compound  space group  system  method  remark  result
Aurivillius-phase SrBi2Ta2O9  Cmc21  interstitial Pt  DFT (r2SCAN)  -  platinum Bader net charge at a total defect charge of +5 1.50 e; platinum Bader net charge at a total defect charge of +4 0.93 e; platinum Bader net charge at a total defect charge of +2 0.94 e
cubic BN  -  interstitial Pt atom (Pt_i)  DFT (r2SCAN)  the guest may have taken a host atom's site  platinum Bader net charge at a total defect charge of +1 -0.95 e; platinum Bader net charge at a total defect charge of 0 -1.09 e; platinum Bader net charge at a total defect charge of -1 0.42 e
rhombohedral Bi3SbTe6  R-3m  interstitial Pt atom (Pt_i), an ordered alloy  r2SCAN+rVV10  -  platinum Bader net charge at a total defect charge of 0 -0.67 e
Ga3AlP4  P-43m  Pt on Al's site, an ordered alloy  DFT (r2SCAN)  this charge state isn't settled  platinum Bader net charge at a total defect charge of +1 -0.25 e; platinum Bader net charge at a total defect charge of 0 -0.26 e; platinum Bader net charge at a total defect charge of -1 -0.34 e